Computed values

Crystal & Theory & Remark & Reaction energy for dissociation at 0 K [eV] \\
\hline
gas-phase dissociation MoCl2(OEt)⁺ → MoCl(OEt) + Cl⁺ & ωB97M-V//ωB97X-D3(BJ) & not checked against measurements & 9.27 \\